Within PBEsol, a neutral Nb vacancy (site 2 of 2) in α-NbO2 (space group I41/a) (48-atom cell) (remark: doubtful: the cell isn't fully relaxed) is found to have a theoretical E_LUMO − E_HOMO of 0.000 eV. The neutral oxygen self-interstitial in K₄O₄Th (space group C2/m, no. 12) (27-atom cell) was studied in HSE06, where its theoretical E_LUMO − E_HOMO equals 0.178 eV, its net spin magnetization integrated over the cell equals 2 μB and its maximum spin magnetic moment on a single atom equals 0.943 μB. Within PBEsol, Sb substituting for N (site 2 of 6) in InAlN2 (space group Cm) (1 in 16) is found to have a theoretical E_LUMO − E_HOMO of 0.000 eV. Neutral antisite cadmium on the antimony sublattice in Cd₂La₂O₂PSb (space group P4mm, no. 99) (32-atom cell) was studied in HSE06, where its theoretical E_LUMO − E_HOMO equals 0.000 eV. Within HSE06, oxygen-site carbon (next to 2 Sc and 1 Ta) in wolframite-type O₄ScTa (space group P2/c, no. 13) (1 in 16) is found to have a theoretical E_LUMO − E_HOMO of 2.313 eV, a net spin magnetization integrated over the cell of 2 μB and a maximum spin magnetic moment on a single atom of 1.073 μB. Neutral antisite aluminum on the indium sublattice (site 1 of 3) in AlAs₆In₅ (space group R3, no. 146) (24-atom cell) was studied in PBEsol, where its theoretical E_LUMO − E_HOMO equals 0.079 eV. Within HSE06, zinc-site cobalt in ilmenite-type O₃SnZn (space group R3̄, no. 148) (1 in 8) is found to have a theoretical E_LUMO − E_HOMO of 2.451 eV, a net spin magnetization integrated over the cell of 3 μB and a maximum spin magnetic moment on a single atom of 2.691 μB. Silicon-site gallium (site 1 of 2) in C₂Ge₂Si₃Sn (space group C2, no. 5) (1 in 18) was studied in PBEsol, where its theoretical E_LUMO − E_HOMO equals 0.000 eV. Within PBEsol, carbon-site fluorine (site 1 of 8) in 24R-CSi (12.5% F) is found to have a theoretical E_LUMO − E_HOMO of 0.000 eV. Within PBEsol, O₂Sn₃Sr₉ (space group P3̄m1, no. 164) is found to have a theoretical E_LUMO − E_HOMO of 0.000 eV. Mercury-site silver (site 5 of 5) in Hg₅SeTe₄ (space group Cm, no. 8) (1 in 15) was studied in HSE06, where its theoretical E_LUMO − E_HOMO equals 0.000 eV. Within MS-B86bl, a neutral vanadium vacancy in N₄Ta₃V (space group P6̄m2, no. 187) (32-atom cell) (remark: doubtful: the moment doesn't fit the electron count, so bands are partly filled on this k-mesh) is found to have a theoretical E_LUMO − E_HOMO of 0.000 eV.